Compound, Space group, System, Functional, Result
monoclinic WO(SO4)2, "P21/c, monoclinic", -, r2SCAN+rVV10, ratio of bulk modulus to shear modulus 1.47; longitudinal wave velocity 2.90 km s⁻¹; transverse sound velocity 1.73 km s⁻¹; mean sound velocity v_m 1.91 km s⁻¹; Debye temperature θ_D 240 K; minimum lattice thermal conductivity κ_min 0.63 W/(m K)
rhombohedral Mg3Au4, "R-3, rhombohedral", -, DFT (r2SCAN), unscreened Drude ħω_p 6.53 eV; lowest bare plasma energy over all polarisations 6.46 eV; localised surface plasmon Q factor (−ε_1/ε_2) for 633 nm light 1.6; total solar absorptance of an opaque surface 17 %; daylight transmission at 10 nm thickness 25 %; spectral extent of optical hyperbolicity 0.00 eV
Ca6PdSb2, P-62m, 121Sb Mössbauer spectrum, r2SCAN+rVV10, Sb isomer shift relative to InSb 1.43 mm/s; nuclear quadrupole coupling constant of antimony 0.19 mm/s; electric field gradient (EFG) V_zz at antimony nuclei -0.44 ×10²¹ V/m²; asymmetry parameter η of the Sb EFG tensor 0.00
tetragonal LaYSe2, "P4/mmm, tetragonal", -, r2SCAN+rVV10, formation energy from the elements -2.11 eV/atom
orthorhombic RuZn5, "Immm, orthorhombic", -, DFT (r2SCAN), ruthenium 4d density of states at the Fermi energy per eV per ruthenium atom 0.86; zinc 3d density of states at the Fermi energy per eV per zinc atom 0.008
orthorhombic HfZr2Cu4Si4, "Immm, orthorhombic", -, DFT (r2SCAN), shortest Cu–Si bond length 2.33 Å; shortest Hf–Si bond length 2.77 Å; shortest Zr–Si bond length 2.83 Å
tetragonal Zr2Rh4Pd2B, "I4/mmm, tetragonal", -, DFT (r2SCAN), electric field gradient (EFG) V_zz at zirconium nuclei -1.03 ×10²¹ V/m²; asymmetry parameter η of the Zr EFG tensor 0.00; magnitude of e²qQ/h at the Zr site 4.40 MHz; highest nuclear quadrupole resonance frequency of zirconium 1.32 MHz; electric field gradient (EFG) V_zz at rhodium nuclei -4.21 ×10²¹ V/m²; asymmetry parameter η of the Rh EFG tensor 0.28
trigonal LaAlSi2, "P-3m1, trigonal", -, DFT (r2SCAN), mean atoms-in-molecules (AIM) charge on La 1.42 e; mean atoms-in-molecules (AIM) charge on Al 1.82 e; mean atoms-in-molecules (AIM) charge on Si -1.62 e
rhombohedral CaTiMo(PO4)3, "R3c, rhombohedral", -, r2SCAN+U, net magnetic moment μ 0.00 μB per atom
tetragonal Nb5W4, "I4/mmm, tetragonal", -, DFT (r2SCAN), spectral extent of optical hyperbolicity 0.00 eV; average interband contribution to Im(ε) in the 800–2500 nm range 39
monoclinic CuInHfS3, "P21/m, monoclinic", -, DFT (r2SCAN), conduction-band effective mass along b 0.46 m_0; effective electron mass at 5° to the a* axis 0.82 m_0; m_e* at 5° from c 3.5 m_0
hexagonal Ca5La, "P-6m2, hexagonal", -, DFT (r2SCAN), volume 42.5 Å³/atom
TiCoSn, Pnma, -, DFT (r2SCAN), titanium 3d density of states at the Fermi energy per eV per titanium atom 0.71; cobalt 3d density of states at the Fermi energy per eV per cobalt atom 0.53; tin 5s density of states at the Fermi energy per eV per tin atom 0.006; tin 5p density of states at the Fermi energy per eV per tin atom 0.13
triclinic ordered TaTe1.5S0.5, "P-1, triclinic", -, r2SCAN+rVV10, C24 -0.5 GPa; C25 1.8 GPa; C26 -4.6 GPa; C34 -0.2 GPa; C35 0.1 GPa; C36 0.3 GPa
rhombohedral CaMg2Au2In2, "R-3m, rhombohedral", -, DFT (r2SCAN), absorptive part of the interband relative permittivity at 3 eV 12; absorptive part of the interband relative permittivity at 5 eV 5.0
monoclinic La2Ru2Si2C, "C2/m, monoclinic", -, DFT (r2SCAN), lightness in the CIE L*a*b* color space 73; CIELAB red-green coordinate a* -2; CIELAB b* 2; chroma (C*_ab) 2
monoclinic C7H10N2O6, "C2/c, monoclinic", -, DFT (r2SCAN), band gap E_g neglecting spin-orbit coupling (r2SCAN) 5.15 eV
tetragonal WCrPt6, "P4/mmm, tetragonal", -, DFT (r2SCAN), ε_1 at 633 nm 1.0; imaginary part of the dielectric constant at a wavelength of 633 nm 30
Tl3ScPu2S6, C2/m, -, r2SCAN+rVV10, computed E_g (direct) 0.85 eV; computed band gap with SOC 0.68 eV
hexagonal Y6PdSi2, "P-62m, hexagonal", -, DFT (r2SCAN), formation energy from the elements -0.60 eV/atom
monoclinic Ti2CoRhBi2, "Pm, monoclinic", -, hybrid DFT (HSE06), computed band-gap energy 0.94 eV
monoclinic SrLaPdGe2, "C2/m, monoclinic", -, DFT (r2SCAN), average interband contribution to Im(ε) in the 800–2500 nm range 18
monoclinic K2GeSe3, "C2/m, monoclinic", -, r2SCAN + spin-orbit coupling, E_g (r2SCAN+SOC) 1.67 eV
tetragonal Ba3InS4Cl, "I4/mcm, tetragonal", -, r2SCAN+rVV10, band gap pressure coefficient -16.8 meV/GPa; computed bandgap volume deformation potential α_V 0.73 eV; computed volume deformation potential of the minimum direct band gap -0.86 eV; hydrostatic bulk modulus 43.4 GPa
tetragonal Sc2MgAg3, "P4/mmm, tetragonal", -, DFT (r2SCAN), average Bader volume of Sc 12.0 Å^3; average Bader volume of Mg 6.7 Å^3; average Bader volume of Ag 28.5 Å^3
rhombohedral Ba2HfIrO6, "R-3m, rhombohedral", -, DFT (r2SCAN), barium 5d density of states at the Fermi energy per eV per barium atom 0.047; hafnium 5d density of states at the Fermi energy per eV per hafnium atom 0.056; iridium 5d density of states at the Fermi energy per eV per iridium atom 1.98; oxygen 2p density of states at the Fermi energy per eV per oxygen atom 0.21
ScTiAl, P63/mmc, -, DFT (r2SCAN), scandium 3d occupation number per atom 1.9; mean energy of the filled scandium 3d states measured from the Fermi level -1.39 eV; titanium 3d occupation number per atom 2.9; mean energy of the filled titanium 3d states measured from the Fermi level -1.16 eV; aluminum 3p occupation number per atom 2.7; mean energy of the filled aluminum 3p states measured from the Fermi level -1.99 eV
orthorhombic TaOSCl7, "Pnma, orthorhombic", -, r2SCAN+rVV10, shortest O–S bond length 1.48 Å; shortest S–Cl bond length 2.05 Å; shortest Ta–O bond length 2.24 Å; shortest Ta–Cl bond length 2.25 Å
monoclinic Li2HfSe3, "C2/m, monoclinic", -, DFT (r2SCAN), electron effective mass m* 0.56 m_0
CsUCl6, R-3m, -, r2SCAN+U, size of the spin moment per uranium atom with spin-orbit interaction included 1.02 μ_B
orthorhombic ZrTaSi, "Pnma, orthorhombic", -, DFT (r2SCAN), shortest Ta–Si bond length 2.60 Å; shortest Zr–Si bond length 2.77 Å
tetragonal RhPt9Al2, "P4/mmm, tetragonal", -, DFT (r2SCAN), d ln μ/d ln V of the magnetic moment μ 2.95; hydrostatic bulk modulus 250 GPa